First-principles data

trigonal Mn2Ga2Se5 (space group P-3m1, #164) by rVV10 (remark: not the ground state) => ν (Hill average) 0.284